Formula & System & Method & Remark & E$_{B}$(Si 2p3/2) (adsorbate-free surface E$_{vac}$ = 0, calibrated to one experimental line) [eV] & Si 2p3/2 relative binding energy (substrate line set to zero) [eV] & Si 2p3/2 core-level shift excluding final-state screening, relative to the same line of the substrate [eV] & ΔBE_final(Si 2p3/2) vs. substrate peak [eV] \\
\hline
bare Si(100), with buckled dimers (p(2×2)) & Si atom (bonded to 3 C and N) of intact adsorbed SiMe3(NMe2), coverage 0.85 per nm² & r²SCAN ΔSCF on r²SCAN+rVV10 geometries & its lab check passed, but had no case like this & 106.70 & 2.45 & 0.90 & 1.55 \\